When the reaction [C2H3O2]* + Mo(NMe2)4 → NMe2* + [C2H3O2]Mo(NMe2)3 (Mo(NMe2)4 = tetrakis(dimethylamido)molybdenum) at a full inhibitor layer of acetic acid (bound by AcOH + OH* → C2H3O2* + H2O; 3.4 per nm²) on non-crystalline SiO2 with 4.1 surface OH groups per square nanometer (at a gas pressure of 10 Pa, in a 1.45 nm² simulation cell) is calculated with transition-state theory on optB88-vdW//r2SCAN+rVV10 (remark: not checked against measurements; an unconfirmed saddle; one patch of a glass that a learned potential made; the slab has a lower form; with estimated vibrations), the lg(r_net / s⁻¹) per site, competing pathways excluded, T = 150 °C is -1.5, the lg(r_net / s⁻¹) per site, competing pathways excluded, T = 250 °C is -2.2 and the lg(r_net / s⁻¹) per site, competing pathways excluded, T = 350 °C is -2.6.